Formula & System & Functional & Remark & Length of the new Ti-O bond in the product [Å] \\
\hline
hydroxylated monoclinic HfO2(-111), with 2.3 terminal OH and 2.3 bridging OH per nm² & reaction O-H* + TiI4 → O-TiI3* + HI (first ligand exchange), 1.31 nm² surface cell & r2SCAN+rVV10 & - & 1.81 \\
hydroxylated α-Al2O3(0001) (15.3 bridging OH nm⁻²) & reaction O-Ti(OiPr)3* + H2O → O-Ti(OH)(OiPr)2* + iPrOH (co-reactant's ligand exchange; following O-H* + Ti(OiPr)4 → O-Ti(OiPr)3* + iPrOH; the grafted Ti is bonded to one O and two OH of the surface), 1.37 nm² surface cell & r2SCAN+rVV10 & - & 1.88 \\
Si0.5Ge0.5(100), with OH on each dimer's Si and H on its Ge, on alternate sides of the row & reaction O-H* + TiCl4 → O-TiCl3* + HCl (first ligand exchange), 1.22 nm² cell & r2SCAN+rVV10 & one random arrangement of the alloy & 1.75 \\